Calculated properties

formula & symmetry & system & functional & remark & result \\
\hline
bimolecular oxidative-addition reaction between RhH(CO)3(g) and H2S(g) producing RhH2(SH)(CO)3(g) & - & - & PW6B95-D3(BJ)//ωB97X-D3(BJ) & the same calculation in ωB97M-V missed its lab check on transition metals' reaction enthalpies; the path may end in a higher isomer of the product & reaction enthalpy at 298 K 1.5 kJ/mol \\
sapphire (Al2O3) & - & Cu(i)–N(O) pair, charge +2, spin 1, about C1 symmetry, nucleus: N with 4 Al at 1.90 to 2.03 Å and 1 Cu at 1.94 Å, part of the defect, 1.94 Å from the atom with the most spin & r²SCAN on HSE06 geometries & in a test radical the isotropic part was over 25% off the all-electron value & isotropic ¹⁴N hyperfine coupling a 11.2 MHz; axial ¹⁴N hyperfine coupling b (A∥ = a + 2b) 10.5 MHz \\
hexagonal La2O3 & P-3m1 & H(i)–Zr(La) pair, charge 0, C1 but nearly Cs symmetry, local vibrational mode: the 4th highest of 5, mostly of atoms other than the defect's H & r²SCAN & its lab check passed, but had no case like this; the structure may be metastable in r2SCAN & harmonic wavenumber 602 cm-1 \\
amorphous ternary oxide containing indium and gallium in a mole ratio of 1 to 2 & - & O atom (bonded to 1 In and 2 Ga; 3.43 Å from the defect) at interstitial H (charge +1; as a hydroxyl; nearest metals Ga at 2.4 Å, Ga at 2.5 Å, In at 3.0 Å, Ga at 3.2 Å and Ga at 3.3 Å) & LAK on r²SCAN geometries & such values missed their lab check; a learned potential made the glass; includes a lasting rearrangement of the glass & quadrupole coupling C_Q of ¹⁷O 3.65 MHz \\
alpha-quartz SiO2 & - & Na(i)–Hf(Si) pair, total magnetization (μB): 0 for q = +1, 1 for q = 0 & DD-r²SCAN & one charge is never the lowest (negative U); such values missed their lab check & relaxation energy (charge +1, from the geometry of charge 0) 1.72 eV; Huang Rhys factor (charge +1, from the geometry of charge 0) 65; effective phonon energy (charge +1, along the +1/0 configuration coordinate) 22 meV; effective phonon energy (charge 0, along the +1/0 configuration coordinate) 26 meV; emission width at 0 K (hole capture at charge 0) 0.62 eV \\
wurtzite AlN & P63mc & interstitial N, net spin 1 μB at charge 0 and 0 μB at charge -1 & HSE & such barriers missed their lab check, and real ones can be far lower & classical capture barrier from the configuration-coordinate curves (hole capture at charge -1) 1.13 eV; Marcus capture barrier (hole capture at charge -1) 0.41 eV \\
Si-H bond scission in SiF3-H by OH⁻ with N(CH3)4⁺ in water & - & explicit solvation by 3 extra waters, 1 molar etchant in preassociated form, associative channel & ωB97M-V/SMD//B3LYP-D4 & this method missed its lab check; the change with temperature is unreliable; another path, with a much lower barrier, may be taken instead & Gibbs energy barrier at 80 °C (largest rise from the reactants or any minimum reached first) 103.1 kJ/mol; log10 of the Eyring rate per bond in s⁻¹ (80 °C, 1 mol/L of preassociated etchant) -2.4 \\
Ga at the coincidence heterointerface of Cu(111) on Si-terminated 3C-SiC(111) & - & substituting at the Cu site of greatest compression, areal density one solute per 0.72 nm², 13:9 cell matching, rotation angle 13.9°, SiC in-plane strains of -1.4% and -1.4% & r²SCAN & not checked against measurements; an idealized interface, with no sites tried inside the SiC & segregation energy from a substitutional site in bulk Cu (negative if bound) 0.01 eV \\
P63mc phase of GaN incorporating 1.2×10²¹ Ti atoms per cm³ in place of 2.78% of its Ga atoms & - & periodic neutral dopants, r2SCAN lattice of the undoped material, dopant site symmetry m, SOC not included & r²SCAN & not checked against measurements; another form is close in energy, and other methods may prefer it; dopant states pin the Fermi level, so the carrier count is an estimate & dopant scattering potential for electrons (rms matrix element times cell volume, between states 0.61 Å⁻¹ apart and 1.21 eV from the band edge) 34 eV Å³ \\
a-HfO2 and a-SiO2 between two TiN(001) electrodes (+1.7 O/nm²) & - & Si atom (bonded to 3 O at 1.66 to 1.69 Å and 1 Ti at 2.87 Å; 1.1 Å from the defect's centre; 3.0 Å into the amorphous SiO2 from the electrode's outer plane) at an O vacancy (2.0 Å into the amorphous SiO2 from the electrode's outer plane) in a stack & LAK ΔSCF on r²SCAN geometries & atoms' shifts narrowly missed their lab check; one small model of the interface; the stack has a lower, rebuilt form; the frozen core made Si's shifts 12% too large in test molecules & core-level Si 2p binding-energy shift (relative to the same atom without the defect) -1.77 eV \\
amorphous ternary oxide containing gallium and zinc in a mole ratio of 1 to 1 & - & Ga atom (bonded to 4 O; 3.21 Å from the defect) at interstitial H (charge -1; as H on metal; nearest metals Zn at 1.6 Å, Zn at 1.7 Å, Ga at 3.2 Å, Ga at 3.2 Å and Ga at 3.5 Å) & r²SCAN & such values missed their lab check; a learned potential made the glass; usually not the lowest form at this charge; includes a lasting rearrangement of the glass & quadrupole coupling C_Q of ⁷¹Ga 13.9 MHz; field-gradient asymmetry η 0.54 \\
monoclinic ZrO2 & P21/c & Mn on Zr's site, charge +1, spin 2, about C1 symmetry, nucleus: O with 1 Mn at 1.87 Å and 2 Zr at 2.10 Å, 1.87 Å from the atom with the most spin & r²SCAN on HSE06 geometries & in a test radical the isotropic part was over 25% off the all-electron value & isotropic ¹⁷O hyperfine coupling a -1.35 MHz; axial ¹⁷O hyperfine coupling b (A∥ = a + 2b) 3.28 MHz \\